DFT results

formula & symmetry & case & theory & remark & result & experimental value \\
\hline
Al4Co3(001) surface & C2/m, monoclinic & 13.5-Å-thick slab & PBE & - & density of states within about 0.2 eV of the Fermi energy 0.988 states/eV per atom & - \\
CNTi2(10-10) surface & R-3m, rhombohedral & 5.2-Å-thick slab & r2SCAN & - & surface energy σ 3.77 J m⁻² & - \\
N3Ti2Zr & P-3m1, trigonal & - & PBEsol & - & V/N 10.1 Å^3/atom & - \\
Zn2SnGeO6 & R3 & Li substituting for Zn (3-fold site), 25% Li & PBE & - & total spin magnetic moment of the cell 0.999 Bohr magnetons; largest local magnetic moment (spin contribution) 0.070 Bohr magnetons & - \\
Mg3SSeTe(100) surface & Imm2, orthorhombic & 4.3-Å-thick slab & PBEsol & doubtful: the cells may differ in a second way, such as a distortion that only some of them made, so their differences needn't come from the stated change & EA 3.06 eV & - \\
α-silver(II) fluoride & - & - & PBEsol+D3(BJ) & doubtful: it includes the strain energy of another functional's geometry & enthalpy of formation -1.02 eV/atom & formation enthalpy -360 kJ/mol, or -1.244 eV/atom (298 K) \\
Al2As2InP & Imm2, orthorhombic & neutral Al-site vacancy (next to 2 As and 2 P), 30 atoms/cell & PBE & - & mean outward NN displacement Δr around the defect -0.078 Å; largest host-atom relaxation distance 0.123 Å & - \\
Ge2Si3 & Cm & neutral Ge vacancy (next to 4 Si), 30-atom cell & revPBE & - & computed energy of the lowest unoccupied state relative to the highest occupied state 0.000 eV & - \\
orthorhombic tridymite (silica) & C222_1, orthorhombic & neutral Cu interstitial defect, 36 atoms/cell & PBEsol & - & total spin magnetic moment of the cell 1 Bohr magnetons; largest local magnetic moment (spin contribution) 0.288 Bohr magnetons & - \\
Au2Mn(001) surface & I4/mmm, tetragonal & 13.0-Å-thick slab & LDA & - & net magnetic moment μ 1.35 μB/atom & - \\
fcc gold(111) surface & - & 18.8-Å-thick slab & PBE & - & density of states within about 0.2 eV of the Fermi energy 0.294 states/eV per atom & - \\
ordered In0.5Al0.5P & P3m1, trigonal & - & MACE-MPA-0 (machine-learned potential) & - & enthalpy of formation -0.40 eV/atom & - \\